Simulation summary

orthorhombic Si2GeO6 (C222)
functional: PBEsol
average volume per atom: 14.6 A^3/atom

monoclinic HfVO4 (Pc), ε_biax = -1% in the (001) plane
functional: PBEsol
magnetization M: 0.17 μ_B/atom

hexagonal K5AgS3 (P-62m)
functional: PBEsol
average volume per atom: 32.0 A^3/atom

trigonal AlBN2 (P3m1), ε_biax = +1% in the (0001) plane
functional: GW (G₀W₀@PBE)
calculated energy band gap: 5.73 eV

β-brass (CuZn)
functional: CHGNet 0.3.0 (machine-learned potential)
VRH shear modulus G: 14.78 GPa
E_Hill: 42.19 GPa
elastic stiffness constant C11: 102.7 GPa
elastic stiffness constant C12: 93.54 GPa
elastic stiffness constant C44: 30.65 GPa
Poisson's ratio from the Hill-averaged bulk and shear moduli: 0.427
experiment: shear modulus = 36.9 GPa (298 K, Hill average of single-crystal elastic constants, ultrasonic), C11 = 129.1 GPa (single crystal), C12 = 109.7 GPa (bcc, single crystal, ordered), C44 = 82.4 GPa (bcc, single crystal, ordered), Poisson's ratio = 0.356 (298 K, adiabatic, Hill average of single-crystal elastic constants, ultrasonic); CuZn (bcc): Young's modulus = 98.067 GPa (polycrystal)

LuAgPF (R3m)
functional: PBE
lattice parameter a: 4.143 Å
cell parameter along the c axis: 13.75 Å
volumetric mass density: 8.110 g/cm^3
mean distance to the closest neighbouring atom: 2.451 Å

hexagonal LaIr3Si2 (P6/mmm), external pressure of 5 GPa
functional: TPSS
electronic density of states near the Fermi level (within about 0.2 eV): 0.238 states/eV per atom

rhombohedral Al2PAs (R3m)
functional: PBE
lattice parameter a: 3.971 Å
cell parameter along the c axis: 19.46 Å
volumetric mass density: 2.995 g/cm^3
mean distance to the closest neighbouring atom: 2.410 Å
minimum distance from P to its nearest neighbors: 2.386 Å
longest center-to-vertex distance in the P coordination polyhedron: 2.414 Å

tetragonal BaSrTi2O6 (BST50) (I4mm), uniaxially strained by +2% along [100], zero transverse strain
functional: PBE
calculated energy band gap: 1.80 eV
experiment: Ba0.5Sr0.5TiO3 (alloy, Pm-3m): optical gap = 3.96 eV (film)

bcc ruthenium metal
functional: revPBE
remark: doubtful: the cell is unstable against strain in DFT
elastic stiffness constant C11: 48.10 GPa
elastic stiffness constant C12: 382.8 GPa
elastic stiffness constant C44: 172.6 GPa

tetragonal TiTaO4 (I-4m2)
functional: SevenNet-0 (machine-learned potential)
average volume per atom: 12.6 A^3/atom

Hf2PtNiGe2 (P-4m2)
functional: GW (G₀W₀@PBE)
calculated direct gap E_g,dir: 1.106 eV

rhombohedral InSbS2 (R-3m)
functional: PBE
calculated energy band gap: 0.00 eV

cubic Sc6Cr16Au7 (Fm-3m)
functional: PBE
magnetization M: 0.00 μ_B/atom

K2NiF4-type Sr2ZrO4, external pressure of 8 GPa
functional: PBEsol
remark: doubtful
conduction-band effective mass: 0.49 m_e

orthorhombic SiSn (Pmma)
functional: HSE06
remark: doubtful: the step to a band edge, which was taken from another method's bands, may not hold here
calculated energy band gap: 0.00 eV